Calculated properties

Sn2SiGe3 (P3m1, #156); PBE; density of states within about 0.4 eV of the Fermi level: 0.083 states/eV per atom
iron palladium (FePd) (R-3m, #166); r²SCAN; density of states within about 0.4 eV of the Fermi level: 0.823 states/eV per atom; spin polarisation near the Fermi level: -66.75 %; largest spin moment on one atom: 3.234 μB; vs experimental value: FePd (CuAuI type, P4/mmm): ordered moment 2.85 μB (for Fe)
AgBiO3 (R-3); r2SCAN+D4; density of states within about 0.4 eV of the Fermi level: 0.656 states/eV per atom
TiMo2WSe8 (P-6m2, #187); PBE; density of states within about 0.4 eV of the Fermi level: 0.178 states/eV per atom
Ge4SnC3 (P3m1); GFN1-xTB (tight binding); density of states within about 0.4 eV of the Fermi level: 0.131 states/eV per atom
LaRuSi (P4/nmm), As substituting for Si, 1 in 8; r2SCAN+rVV10; density of states within about 0.4 eV of the Fermi level: 0.632 states/eV per atom
TaC (P63mc), neutral C vacancy (site 3 of 3), 36-atom cell; PBE; density of states within about 0.4 eV of the Fermi level: 0.429 states/eV per atom
AgAuNiPd (Cm, #8), substitutional copper impurity at the palladium site, dopant: Cu, 25%; LDA (remark: doubtful); density of states within about 0.4 eV of the Fermi level: 0.864 states/eV per atom; spin polarisation near the Fermi level: -11.05 %
NbWS4 (P-6m2), neutral W vacancy, 24-atom cell; PBE+D3(BJ); density of states within about 0.4 eV of the Fermi level: 0.663 states/eV per atom
FeCrB4 (P-6m2, #187); r²SCAN; density of states within about 0.4 eV of the Fermi level: 0.432 states/eV per atom
HfTi2CN2 (Imm2, #44), substitutional molybdenum impurity at the titanium site (site 2 of 2), on 1 of 10 sublattice sites; r²SCAN; density of states within about 0.4 eV of the Fermi level: 0.328 states/eV per atom
ZrAsP (Pmc21, #26); TPSS; density of states within about 0.4 eV of the Fermi level: 0.175 states/eV per atom